With harmonic transition-state theory on r2SCAN+rVV10//rev-vdW-DF2, we obtain for the reaction H2* + Cl* → HCl* + H* on Al/Ni-terminated NiAl(110) (remark: the same calculation in rev-vdW-DF2 missed its lab check on barriers; DFT didn't follow the whole path) a lg(k$_f$/s⁻¹) at 200 °C, site-normalised, unit coverages of 2.2, a lg(k$_f$/s⁻¹) at 300 °C, site-normalised, unit coverages of 3.6, a lg(k$_f$/s⁻¹) at 400 °C, site-normalised, unit coverages of 4.5 and a log10 of the reverse rate coefficient in s⁻¹ per surface site at 300 °C, for unit coverages of the reacting species of 9.8.